Crystal; Space group; System; Functional; Remark; Result
Mn3B2O6; Pnnm; -; r2SCAN meta-GGA; not the ground state; maximum atom-resolved spin moment 4.409 Bohr magnetons
BeZnS2; -; film, in (010) orientation,, roughly 7 Å in thickness, corresponding to a {110} face of the cubic parent; HSEsol; -; ionization energy 7.00 eV